At the SevenNet-0+D3(BJ) (machine-learned potential) level, a neutral Mg vacancy (site 2 of 3) in Mg5ZnO6 (space group C2/m) (36-atom cell, from the pure elements) shows a formation enthalpy of 7.6 eV.